| Formula | Space group | System | Method | Remark | Result |
|---|---|---|---|---|---|
| P2₁/c SrNb₂O₆(010) deposited on Cc Cu₂SnS₃(010), coincidence cell 2 | - | - | r2SCAN+rVV10 with HSE06 band edges | - | valence band discontinuity ΔE_v (positive if higher in SrNb₂O₆) -2.34 eV; conduction band discontinuity ΔE_c (positive if higher in SrNb₂O₆) 1.57 eV |
| bilayer with CH on top of ZrNI | - | - | r2SCAN+rVV10 with HSE06 band edges | this method failed a lab check: barrier for holes | valence band discontinuity ΔE_v (positive if higher in ZrNI) 7.09e-05 eV |
| Amm2 BaTiO₃(010) deposited on F-43m AlAs(110) | - | - | r2SCAN+rVV10 with HSE06 band edges | - | valence band discontinuity ΔE_v (positive if higher in BaTiO₃) -3.42 eV; conduction band discontinuity ΔE_c (positive if higher in BaTiO₃) -1.88 eV |
| I4/mcm Ir₃Si(110)/Fm-3m Al(110) | - | - | r2SCAN+rVV10 | - | ideal work of separation (W_sep) 5.71 J/m2; minimum distance across the interface d_min 2.35 angstrom; junction contact potential 1.04 eV |
| R3m BaTiO₃(11-20) deposited on F-43m BP(110) | - | - | r2SCAN+rVV10 with HSE06 band edges | - | valence band discontinuity ΔE_v (positive if higher in BaTiO₃) -2.97 eV; conduction band discontinuity ΔE_c (positive if higher in BaTiO₃) -1.26 eV |
| F-43m GaN(111)A on P63/mmc YCuO2(11-20) | - | - | r2SCAN+rVV10 | - | ideal work of separation (W_sep) 2.52 J/m2; minimum distance across the interface d_min 1.88 angstrom; dipole-induced potential shift at the interface -0.139 eV |
| LaScO3/LaYO3 on PbZrO3(001) | - | - | a dielectric-dependent hybrid with spin–orbit coupling | this method failed a lab check: barrier for electrons | conduction band discontinuity ΔE_c (positive if higher in LaYO₃) 0.681 eV |
| Fm-3m GeTe(100)/P4₂/mnm SnO₂(100) | - | - | r2SCAN+rVV10 | - | ideal work of separation (W_sep) 0.468 J/m2; minimum distance across the interface d_min 1.86 angstrom; dipole-induced potential shift at the interface -1.12 eV |
| P-6m2 WC(10-10)/I4₁md NbAs(103) | - | - | r2SCAN+rVV10 | - | ideal work of separation (W_sep) 2.35 J/m2; minimum distance across the interface d_min 1.91 angstrom; junction contact potential 0.605 eV |
| TcFeAl | I4mm | (110) slab | r2SCAN meta-GGA | - | WF 4.7 eV |
| P4₂/mnm IrO₂(100)/Pnma NdScO₃(100) | - | - | r2SCAN+rVV10 | - | minimum distance across the interface d_min 1.94 angstrom; dipole-induced potential shift at the interface 1.98 eV |
| P63/mmc WS2(0001) on R-3 CaSnO3(0001) | - | - | r2SCAN+rVV10 with HSE06 band edges | - | valence band discontinuity ΔE_v (positive if higher in WS₂) 0.564 eV; conduction band discontinuity ΔE_c (positive if higher in WS₂) -2.74 eV |